DFT results

| Compound | Symmetry | Case | Functional | Closest lanthanum–selenium distance, charge state +1 [angstrom] | off-center displacement of La (charge state +1) [angstrom] |
|---|---|---|---|---|---|
| MgZn7Se8 | F-43m | La substituting for Zn, alloy with ordered site occupancy, 4b crystallographic site with 4 adjacent selenium atoms, 2.47 Å away on average | DD-RSH-CAM | 2.79 | 0.63 |